* InGaZnO4 (space group P2/m), W on In's site, Ga and Zn ordered in rows, charge +3, on the In site with 6 O at 2.15 to 2.21 Å, atom: In with 7 O at 2.09 to 2.55 Å, 3.4 Å from the defect: PBEsol ΔSCF on r²SCAN geometries (remark: such values missed their lab check, which had only other elements) ΔE$_B$(In 3d) relative to the same site in the perfect lattice 1.15 eV, ΔE$_B$(In 3d) relative to the perfect-crystal In site average 1.12 eV
* reaction Co(iPr-amd)2(g) + 2/3 Si3H8(g) → CoSi2(s) + 2 CH3CCH(g) + 4 CH3CN(g) + C2H4(g) + 23/3 H2(g), iPr-amd: N,N'-diisopropylacetamidinate: ωB97M-V with measured sublimation enthalpies and rev-vdW-DF2's formation energy of the solid (remark: this method missed its lab check) ΔH$_{rxn}$(298 K) 7.28 eV
* reaction [Fe(H$_2$O)$_6$]²⁺ + C$_2$H$_4$NO$_2$⁻ ⇌ [Fe(C$_2$H$_4$NO$_2$)(H$_2$O)$_4$]⁺ + 2 H$_2$O in aqueous solution, ligand, in any protonation state: glycinate: ωB97M-V/SMD//B3LYP-D4 with no outer waters (remark: this method missed its lab check; the method's mean absolute error on like measurements is 8.1 log units) log10 K$_{assoc}$ at T = 25 °C 12.4, standard Gibbs free energy change for the reaction at 25 °C -70.6 kJ/mol
* anatase polymorph of TiO$_2$ with substitution of 1 Ti by Y and 1 O by Cl in every 8 formula units, stress-free Cm phase, most stable arrangement tested, ideal anatase frame with a ≤ b: PBEsol on r²SCAN+rVV10 geometries (remark: this method missed its lab check; functionals give different space groups) electronic dielectric constant along a 6.09, high-frequency dielectric constant along b 6.08, high-frequency dielectric constant along c 5.85